[SevenNet-l3i5 (machine-learned potential)] TaNbO5 (C2/m, No. 12): mixing enthalpy with respect to Cmmm Ta2O5 and Cmmm Nb2O5 = -1.570 meV/atom